L12 Fe3Ga [Pm-3m], Hg substituting for Ga, 25% Hg by r2SCAN+rVV10 → electronic density of states near the Fermi level (within about 0.4 eV) 0.568 states/eV per atom, degree of spin polarisation around EF -51.50 %, total spin moment ms of the cell 29.96 μB, maximum local spin moment 2.656 μB